DFT results

At the harmonic transition-state theory on RPBE//rev-vdW-DF2 level, the reaction Al(hfac)(CH3)* → Al(hfac)* + CH3* on Al-terminated θ-CuAl2(001) (hfac: hexafluoroacetylacetonate) shows a log10 of the forward rate constant in s⁻¹ at 200 °C of -2.8, a log10 of the forward rate constant in s⁻¹ at 300 °C of -0.1, a log10 of the forward rate constant in s⁻¹ at 400 °C of 1.8 and a log10(k_rev/s⁻¹) at 300 °C, per site at unit coverages of 7.1.
At the transition-state theory on ωB97M-V//r2SCAN+rVV10 level, the reaction Hf(NMe2)4 → HfC8H24N4(H2)* (in which the surface's O-H bond parts, with what it took from the surface in brackets; Hf(NMe2)4 = tetrakis(dimethylamido)hafnium) at a full inhibitor layer of bis(dimethylamino)dimethylsilane (bound by SiMe2(NMe2)2 + H* → SiC4H12N* + C2H7N; 3.1 per nm²), less one molecule per cell, on amorphous Ta₂O₅ surface with an OH density of 4.7 nm⁻² (1.27 nm² cell, gas at 10 Pa) (remark: not checked against measurements; a lower path may exist; from a constrained structure, not a true saddle; one patch of a glass that a learned potential made; the slab has a lower form; with estimated vibrations) shows a base-10 logarithm of the unimolecular rate constant from the adsorbed state in s⁻¹ at 250 °C of 0.0.
At the rev-vdW-DF2 level, cyclo[C(CH2CH3)CH2CH2CH2CH2] adsorbed on Rh(111) shows a shortest C–Rh bond length between adsorbate and surface of 2.15 Å and a r_max(C–C), adsorbate-internal bonds of 1.54 Å.
According to r²SCAN, an O atom (neighbours Zn at 2.01 Å (which has 4 O), Zn at 2.02 Å (4 O), In at 2.06 Å (4 O), Zn at 2.07 Å (4 O); 2.97 Å from the defect) at an O vacancy (charge +1; the missing O was bonded to 2 In and 2 Zn; nearest metals Zn at 2.0 Å, In at 2.3 Å, Zn at 2.5 Å, In at 2.9 Å and Zn at 3.3 Å) in amorphous ternary oxide containing indium and zinc in a mole ratio of 1 to 5 (remark: a learned potential made the glass; it may ionize in a larger cell; this form is never the stable one in HSE06) has an integrated s spin density within the atom's PAW sphere of 0.008 electrons and a n_p↑ − n_p↓ within the atomic PAW sphere of 0.054 electrons.
At the r2SCAN+rVV10 level, NH2 adsorbed on bare Cu(111) (coverage 1.14 per nm², intact) shows a Bader charge on the adsorbate (net, positive for electron loss) of -0.44 e, a ΔΦ of -0.46 eV and a size of the Hirshfeld-partitioned spin moment on the adsorbed species of 0.00 μB.
At the ωB97X-D3(BJ) level, the transition state for gas-phase ligand exchange between SiF₄ and AlH₃ to give SiHF₃ and AlH₂F (singlet path) shows a length of the Si-F bond being cleaved of 1.80 Å, a Mayer bond order for the Si-F bond being cleaved of 0.63, a length of the Al-H bond being cleaved of 1.73 Å, a Mayer bond order for the Al-H bond being cleaved of 0.44, a r_Si–H (forming bond) of 1.64 Å and a Mayer bond order of the incipient Si···H bond of 0.52.
At the r2SCAN on HSE06 geometries level, the C_Si-Hᵢ associate in Si-I (charge 0, spin 1/2, about C3v symmetry, nucleus: Si with 4 Si at 2.35 to 2.37 Å, 3.86 Å from the atom with the most spin, mean of 6 alike) (remark: the isotropic part lacks core polarization) shows a ²⁹Si isotropic hyperfine coupling constant of -8.25 MHz and a ²⁹Si dipolar hyperfine coupling T (A∥ = a_iso + 2T) of -0.71 MHz.
At the rev-vdW-DF2//r2SCAN+rVV10 level, the etch step (*O)3HfF + HF(g) + H2O(g) → (*O)2HfF2···*OH + H2O(g) (HF adding across the Hf-O back bond, with H2O as the proton's relay; Hf in place of the reacting Si atom) on (101)-oriented α-cristobalite SiO₂ with 4.9 single surface silanol groups per square nanometer (1.63 nm² cell) (remark: not checked against measurements; a better way to the gas may need less) shows a desorption energy E_des of the volatile product of 0.82 eV.
At the HSE06 on r2SCAN+rVV10 geometries level, layered hexagonal (held flat) Al0.75Sc0.25N with Ga on 8.33% of the cation sites (clamped to the wurtzite phase's (0001) plane at -2% biaxial strain, one quasi-random Al32Sc12Ga4N48 cell) (remark: not checked against measurements) shows a VBM relative to the wurtzite film's VBM (anion-aligned) of 1.56 eV and an E_CBM − E_CBM(wurtzite film), aligned at the anions of -0.39 eV.
At the scalar-relativistic r2SCAN level, a two-atom system of uncharged Te and Xe in free space (lowest electronic state found) shows a HOMO level at 1.4 Å separation of -4.41 eV, a HOMO level at 1.5 Å separation of -4.49 eV, a HOMO level at 1.6 Å separation of -4.57 eV, a HOMO level at 1.8 Å separation of -4.72 eV, a HOMO level at 2 Å separation of -4.85 eV and a HOMO level at 2.2 Å separation of -4.95 eV.
At the ωB97M-V//PBE0-D3(BJ) level, the gas-phase reaction In(NEt2)3 + H2O → In(NEt2)2(OH) + HNEt2 (remark: not checked against measurements) shows an enthalpy of reaction at 298 K of -24.1 kJ mol⁻¹, a Δ_rG (298 K, 1 bar) of -37 kJ mol⁻¹, a Δ_rG (500 K, 1 bar) of -48 kJ mol⁻¹ and a Δ_rG (700 K, 1 bar) of -59 kJ mol⁻¹.
According to r2SCAN+rVV10, adsorbed MoF₆ on a bare β-Ga₂O₃ (010) surface (coverage 0.73 per nm², intact) (remark: not checked against measurements; partly dissociated, with a bond stretched by over 18%; the surface is metastable, as it has a lower form; at best metastable, as a reacted form is lower in r2SCAN+rVV10; a bond of the surface opens) has an adsorption energy, defined as E(adsorbate/surface) − E(surface) − E(free adsorbate) of -3.11 eV.
According to r²SCAN, ZnO (P63mc) with Sb on 2.78% of the Zn sites (1.2×10²¹ cm⁻³) (periodic array of neutral dopants, at the undoped r2SCAN lattice, site symmetry 3m, no spin-orbit coupling) (remark: not checked against measurements; another form is close in energy, and other methods may prefer it) has an ε_F − ε_c of 0.799 eV.
At the transition-state theory with Eckart tunneling on PW6B95-D3(BJ)//ωB97X-D3(BJ) level, the gas-phase addition MoOF4 + H2 → MoH(OH)F4 (remark: not checked against measurements; may be far slower at low pressure) shows a common logarithm of the high-pressure limiting rate coefficient in cm³ molecule⁻¹ s⁻¹ at 100 °C of -42.8, a common logarithm of the high-pressure limiting rate coefficient in cm³ molecule⁻¹ s⁻¹ at 200 °C of -36.4, a common logarithm of the high-pressure limiting rate coefficient in cm³ molecule⁻¹ s⁻¹ at 300 °C of -32.1 and a common logarithm of the high-pressure limiting rate coefficient in cm³ molecule⁻¹ s⁻¹ at 400 °C of -29.1.
At the DD-PBE0 on HSE06 geometries level, the V_O-V_Zr associate in monoclinic ZrO₂ [No. 14] (charge -3, spin 1/2, on the O site with 3 Zr at a mean 2.09 Å, about C1 symmetry, nucleus: Zr with 6 O at 2.05 to 2.27 Å, 3.43 Å from the atom with the most spin) (remark: hardly checked against measurements for such a metal; the orbital term is left out, and may be large; the isotropic part lacks core polarization) shows a b(⁹¹Zr) (axial hf coupling, A∥ = a + 2b) of -12.4 MHz.
At the r2SCAN-D4//PBE0-D3(BJ) level, the gas-phase reaction MnCp(C2Me2)(CO)2 → MnCp(C2Me2)(CO) + CO (C2Me2: 2-butyne) (remark: this method missed its lab check; a ground state's spin is unsure) shows a bond-breaking enthalpy at 298 K of 158.6 kJ mol⁻¹.
At the r²SCAN level, W_Hf in monoclinic HfO₂ (charge +2) shows a W off-centering distance d_off of 0.03 Å.
According to PBEsol on HSE06 geometries, Mg on Ga's site next to a vacancy of N in wurtzite GaN [P63mc] (charge +1, spin 1/2, about Cs symmetry, nucleus: Ga with 4 N at 1.93 to 1.98 Å, 3.06 Å from the atom with the most spin, mean of 2 alike, the lower in isotropic coupling's size of 2 such) (remark: this charge is never the stable one) has a ⁶⁹Ga quadrupolar coupling constant C_Q of 10.8 MHz and an integrated spin magnetization in the atom's Voronoi volume of 0.005 electrons.
According to B2GP-PLYP-D3(BJ)//ωB97X-D3(BJ), the gas-phase dissociative ionization e⁻ + TaF2Cl2 → TaFCl2 + F⁺ + 2 e⁻ (remark: not checked against measurements; a ground state's spin is unsure) has a thermodynamic threshold (T = 0 K) of 23.22 eV.
According to PBE0-D3(BJ)//ωB97X-D3(BJ), the gas-phase dissociative electron attachment e⁻ + Si(OMe)3(StBu) → Si(OMe)2(StBu) + OCH3⁻ (remark: not checked against measurements) has a thermodynamic threshold (T = 0 K) of 3.48 eV.
At the ωB97M-V//ωB97X-D3(BJ) level, the gas-phase dissociation GaMe2(NSi2H6)⁺ → GaMe(NSi2H6) + CH3⁺ (remark: not checked against measurements) shows a reaction energy for dissociation at 0 K of 4.45 eV.
According to r2SCAN-D4//ωB97X-D3(BJ), the gas-phase dissociation ReO3Me → ReO2Me + O (remark: not checked against measurements) has a bond dissociation energy (BDE) at 0 K of 6.93 eV.
At the DLPNO-CCSD(T)/CBS//B3LYP-D4 plus ωB97M-V/SMD solvation level, the aqueous-phase reaction of HF₂⁻ with Si(OH)₃-SiH₃ (Si cluster model) that breaks the Si-Si bond (3 further explicit waters, etchant at 1 mol/L, associative path) (remark: this method missed its lab check) shows a ΔG‡ at 25 °C (maximum rise in G from the reactants or any prior minimum) of 55.4 kJ mol⁻¹ and a log10 of the pseudo-first-order Eyring rate constant per bond in s⁻¹ at 25 °C and 1 mol/L etchant of 3.1.
According to r2SCAN-D4//ωB97X-D3(BJ), the gas-phase dissociative electron attachment e⁻ + MoClBr4 → MoBr4 + Cl⁻ (remark: not checked against measurements) has a thermodynamic threshold (T = 0 K) of -1.57 eV.